Calculated properties

formula	system	functional	remark	¹²¹Sb quadrupolar coupling constant CQ [MHz]	net spin within the atom's Voronoi cell [electrons]
diamond cubic elemental silicon	(Sb_Si–Se_Si) defect complex, charge 0, spin 1/2, about C3v symmetry, nucleus: Sb with 3 Si at 2.54 to 2.55 Å, part of the defect, 3.94 Å from the atom with the most spin	DD-PBE0 on HSE06 geometries	probably depends on the cell's size	214	0.007